Simulation summary

MoS2, sheet, +4.5% biaxial strain in its plane by DFT-LDA -> conduction band minimum below the vacuum level 5.03 eV
GeSb$_{2}$S$_{4}$, 2D form by PBE+D2 (remark: doubtful) -> conduction band minimum below the vacuum level 4.94 eV
MgCl2, sheet by PBE+D3(BJ) -> conduction band minimum below the vacuum level 2.14 eV
As$_{4}$Se$_{3}$S$_{3}$, 2D form, uniaxially strained by -1% along a shortest lattice vector by HSE06 hybrid DFT (remark: doubtful) -> conduction band minimum below the vacuum level 3.37 eV
MnI$_{2}$, 2D form by GGA-PBE (remark: not the ground state) -> conduction band minimum below the vacuum level 4.33 eV
GaS, 2D form, uniaxial strain of +1.5% in the sheet plane, transverse to the shortest primitive vector, no Poisson relaxation by PBE+SOC -> conduction band minimum below the vacuum level 3.77 eV
WMoSe$_{4}$, 2D form, +2.4% in-plane uniaxial strain perpendicular to the shortest lattice vector by HSE06 hybrid DFT -> conduction band minimum below the vacuum level 3.66 eV
BiSbN$_{2}$F$_{2}$, 2D form by r2SCAN+rVV10 -> conduction band minimum below the vacuum level 4.39 eV
SnCdSSe, 2D form by GGA-PBE (remark: doubtful: it relaxed to a cell whose proportions differ from the given one's by over 8%) -> conduction band minimum below the vacuum level 3.72 eV
MoW2S3Se3, sheet by GGA-PBEsol (remark: doubtful) -> conduction band minimum below the vacuum level 4.20 eV
SnZrTiS$_{6}$, 2D form by r2SCAN meta-GGA -> conduction band minimum below the vacuum level 5.95 eV
BiSbSeTe$_{2}$, 2D form, uniaxial Δa/a$_{0}$ = +3% at fixed transverse dimensions, with a the shortest lattice vector by GGA-PBEsol -> conduction band minimum below the vacuum level 4.74 eV